Computed values

Ba8O(O2)7 (P4/nmm, No. 129); DD-RSH-CAM with spin-orbit coupling; calculated E_gap 4.3 eV
Ag2ZnSnS4 (I-4); HSE06 hybrid DFT; calculated E_gap 1.6 eV